We ran MACE-MPA-0+D3(BJ) (machine-learned potential) on Cu$_3$AgCl$_4$ in I$\bar{4}$2m (-0.8% biaxial strain in the (001) plane) and found that its lowest zone-center optical phonon frequency (negative if imaginary) is 18.70 cm-1.
When MgPd$_3$Ag$_2$ in P$\bar{3}$m1 is calculated with DFT (PBEsol), the lowest zone-center optical phonon frequency (negative if imaginary) is 89.14 cm-1.
When In$_4$GaAlAs$_6$ in P3m1 is calculated with DFT (PBEsol), the lowest zone-center optical phonon frequency (negative if imaginary) is 29.02 cm-1, the κ$_l$,avg (300 K) is 12.35 W/(m·K), the κ$_L$ perpendicular to c at 300 K is 13.78 W/(m·K) and the mean κ$_{lat}$ of the monoisotopic crystal at T = 300 K is 12.38 W/(m·K).
When Sc$_2$CdGa in Fm$\bar{3}$m (on the lattice of Sc2ZnGa) is calculated with r2SCAN meta-GGA, the lowest zone-center optical phonon frequency (negative if imaginary) is 148.2 cm-1.
When NaIBr$_6$ in R$\bar{3}$ is calculated with PBEsol+SOC, the lowest zone-center optical phonon frequency (negative if imaginary) is 34.83 cm-1.
When Bi4As2Se3 in P-3m1 (-3% uniaxial strain along [1-100]) is calculated with SevenNet-l3i5+D3(BJ) (machine-learned potential), the lowest zone-center optical phonon frequency (negative if imaginary) is 29.19 cm-1.
When Ba$_2$SrIn in P4/mmm is calculated with PET-OMat-S (machine-learned potential), the lowest zone-center optical phonon frequency (negative if imaginary) is 43.83 cm-1.
We ran r2SCAN meta-GGA on Ga$_5$Al$_2$P$_3$Sb$_4$ in R3m and found that its lowest zone-center optical phonon frequency (negative if imaginary) is 31.35 cm-1.
When Na$_2$MgHgF$_6$ in R3 (+1% uniaxial strain along [1-100], other dimensions held) is calculated with DFT (PBEsol), the lowest zone-center optical phonon frequency (negative if imaginary) is 103.2 cm-1, the average high-frequency dielectric constant is 2.353 and the long-wavelength index of refraction (isotropic average) is 1.534.
When ScZrCoZn in P4mm is calculated with HSE06 hybrid DFT, the lowest zone-center optical phonon frequency (negative if imaginary) is 142.9 cm-1.
When ZrSi$_3$C$_4$ in R3m is calculated with DFT (PBEsol), the lowest zone-center optical phonon frequency (negative if imaginary) is 48.09 cm-1.
We ran DFT (PBEsol) on Ba$_2$OTe in P4/nmm (+4.5% shear strain between [001] and [100]) and found that its lowest zone-center optical phonon frequency (negative if imaginary) is 34.78 cm-1, its average high-frequency dielectric constant is 5.539 and its long-wavelength index of refraction (isotropic average) is 2.354.